DFT results

baddeleyite-type HfO2, C_i, total magnetic moment 0 μB for q = +4 and 1 μB for q = +3, metastable configuration at q = +3; HISS (remark: one charge is never the lowest (negative U); this method missed its lab check); ε(4+/3+) − Ev: 5.21 eV; Ec − ε(4+/3+): 1.36 eV